{"compound": "MgAg2Au9", "space_group": "P4/mmm", "method": "r²SCAN", "DOS at the Fermi level (SOC included) [per eV per atom]": 0.28}
{"compound": "Pt4Cu5Ag", "space_group": "Pmmm", "method": "r²SCAN", "DOS at the Fermi level (SOC included) [per eV per atom]": 0.58}
{"compound": "YAu2Al2", "space_group": "I4/mmm", "method": "r²SCAN", "DOS at the Fermi level (SOC included) [per eV per atom]": 0.46}
{"compound": "Nb2CoPt9", "space_group": "P4/mmm", "method": "r²SCAN", "DOS at the Fermi level (SOC included) [per eV per atom]": 0.33, "atomization energy per atom with SOC [eV/atom]": 5.80}
{"compound": "LaPt2Ga", "space_group": "P63/mmc", "method": "r²SCAN", "DOS at the Fermi level (SOC included) [per eV per atom]": 0.43}
{"compound": "YPt6Cu6", "space_group": "Immm", "method": "r²SCAN", "DOS at the Fermi level (SOC included) [per eV per atom]": 0.33, "atomization energy per atom with SOC [eV/atom]": 4.86}
{"compound": "AgRuTaO6", "space_group": "P312", "method": "r²SCAN", "DOS at the Fermi level (SOC included) [per eV per atom]": 0.19}
{"compound": "Au4SnSb3", "space_group": "Pm-3m", "method": "r²SCAN", "DOS at the Fermi level (SOC included) [per eV per atom]": 0.42}
{"compound": "Rb2CdNpO6", "space_group": "Fm-3m", "method": "r²SCAN", "DOS at the Fermi level (SOC included) [per eV per atom]": 0.56}
{"compound": "Ni8PtP2", "space_group": "Cm", "method": "r²SCAN", "DOS at the Fermi level (SOC included) [per eV per atom]": 0.80, "atomization energy per atom with SOC [eV/atom]": 4.64}
{"compound": "Pd7AuAs2", "space_group": "I4/mmm", "method": "r²SCAN", "DOS at the Fermi level (SOC included) [per eV per atom]": 0.50}
{"compound": "MgPdPt", "space_group": "P63/mmc", "method": "r²SCAN", "DOS at the Fermi level (SOC included) [per eV per atom]": 0.62}